Within PBEsol+U, a (110) film of LaPt (about 13 Å thick, with Sc for the outermost La) is found to have a calculated bandgap energy of 0.0 eV.

La12AgAu2Zn6Al3 (C2) was studied in HSE06, where its D(E) averaged from about 0.4 eV below to about 0.4 eV above EF equals 0.717 states/eV per atom.